Q: What does LDA give for tetragonal Y₂LaNi (P4mm)?
A: The formation energy per atom is -0.10 eV per atom.

Q: What does PET-OMAD-S (machine-learned potential) give for tetragonal AgCu₂AsTe₄ (I-42m) ((001) biaxial strain, ε = +0.8%)?
A: The E_strained − E_unstrained is 0.520 meV per atom and the average of the two in-plane principal stresses (tension taken as positive) is 0.388 GPa.

Task: estimate the PBEsol+DMFT result for cubic In₄Co₄BiSb₃ (P-43m) (uniaxial strain ∥ [110]: -1%).
Answer: largest long-lived d-shell local moment in the paramagnetic state 0.174 μB, maximum equal-time d-shell moment 1.349 μB and quasi-particle mass in units of the bare band mass 1.298

Task: estimate the PBEsol result for Mg2Zn3S4Te (R3m).
Answer: volume per atom 22.2 Å³ per atom

Task: estimate the r²SCAN result for FeSi-type RuGe (+1% strain along the [110] axis, no transverse cell relaxation).
Answer: E_strained − E_unstrained 1.442 meV per atom and uniaxial tensile stress (negative in compression) 3.173 GPa

Q: What does HSE06 give for cubic TiOsCoGa (F-43m) (remark: doubtful)?
A: The computed min. direct gap is 0.689 eV.

Task: estimate the BEEF-vdW result for tetragonal MgCuZn₂Se₄ (I-42m).
Answer: volume per atom 24.3 Å³ per atom

Q: What does rev-vdW-DF2 give for trigonal SrPbCu₂O₂S₂ (P3m1)?
A: The volume per atom is 18.9 Å³ per atom.

Task: estimate the r²SCAN+rVV10 result for Sn2TiS3Se3 (P3m1).
Answer: hole eff. mass (directional harmonic avg.) 0.228 m₀, shear modulus (VRH average) 22.04 GPa, polycrystalline Young's modulus (Hill) 54.80 GPa, C11 128.6 GPa and C12 32.66 GPa

Q: What does LDA give for monoclinic Na₂YSbTe₄ (P2/m)?
A: The computed bandgap is 0.91 eV.

Task: estimate the PBEsol+DMFT result for orthorhombic Fe₅Ir (Cmmm).
Answer: largest long-lived d-shell local moment in the paramagnetic state 2.233 μB and maximum equal-time d-shell moment 2.591 μB

Task: estimate the rVV10 result for HfPd2Au (I4/mmm).
Answer: D(E) averaged from about 0.2 eV below to about 0.2 eV above E_F 0.329 states/eV per atom and Fermi velocity averaged over the Fermi surface 6.021 10⁵ m/s